{"compound": "Mo", "space_group": "Im-3m", "system": "Ta-N pair (Ta on Mo's site and interstitial N), 108-site supercell, 3.55 Å apart, sharing 2 host neighbours, N beside 6 Mo", "method": "DFT-r2SCAN", "remark": "not checked against measurements", "binding energy of the complex (positive if association is favoured) [eV]": 0.040}
{"compound": "gas-phase dissociative ionization e⁻ + InBr3(NHMe2) → InBr2(NHMe2)⁺ + Br + 2 e⁻", "method": "CCSD(T)//ωB97X-D3(BJ)", "remark": "not checked against measurements", "thermochemical threshold E_th(0 K) [eV]": 10.13}